Within r2SCAN meta-GGA, Hf3Cr2Ga6 in Pmmn is found to have a G of 73.0 GPa, a Young modulus of 180 GPa, a Poisson ratio (ν) of 0.23, a density of 9.58 g/cm^3, a bulk modulus B of 112 GPa and an elastic anisotropy index Aᵁ of 0.08.